First-principles data

According to r²SCAN, an O atom (bonded to 1 In and 2 Ga; 3.04 Å from the defect) at an O vacancy holding one H (charge +1; as H on metal; the missing O was bonded to 1 In, 1 Ga and 1 Zn; nearest metals In at 1.7 Å, Ga at 2.1 Å, Zn at 2.2 Å, Zn at 2.8 Å and Ga at 3.0 Å) in amorphous InGaZnO4 (cooled at 3 K/ps) (remark: not checked against measurements; a learned potential made the glass; without the cell's charged background, about 0.2 eV higher per unit of positive charge; with the core hole its sign may differ) has an initial-state O 1s binding-energy shift (relative to its element's mean in the defect-free film) of 0.33 eV and an initial-state O 1s binding-energy shift (relative to the same atom without the defect) of 0.08 eV.